compound & system & method & remark & result \\
\hline
unsupported (101) nanosheet comprising 8 cationic layers of orthorhombic Pca21-Hf₀.₅Zr₀.₅O₂ & polar axis: c, cation order: alternating Hf/Zr planes, cell: 1×2 (74 Å²), positive face: 3 F⁻ added per cell, negative face: 3 O replaced with F per cell & r²SCAN+rVV10 & not checked against measurements; the k-mesh can miss a band edge & electron affinity from the bulk CBM at the positive polar surface 3.10 eV; electron affinity χ of the negatively poled surface, referenced to the bulk conduction band minimum 2.78 eV \\
a free-standing (100) film of 6 cation layers cut from antipolar orthorhombic (Pbca) ZrO2 & indexed on a 10.1 × 5.3 × 5.1 Å cell, with 1 × (O replaced by 2 F) on each face per 27 Å² cell & one-shot HSE06 on r²SCAN+rVV10 orbitals and geometries & not checked against measurements; the k-mesh can miss a band edge & bulk-referenced electron affinity (average of the two surfaces) 4.18 eV \\
freestanding (010)-oriented monoclinic HfO₂ (P21/c) thin film with a thickness of 6 cation layers & after adsorption of 1 HCl per 26 Å² on each of the two surfaces & one-shot HSE06 on r²SCAN+rVV10 orbitals and geometries & not checked against measurements; sensitive to the arrangement of H; the k-mesh can miss a band edge & bulk-referenced electron affinity (average of the two surfaces) 3.34 eV \\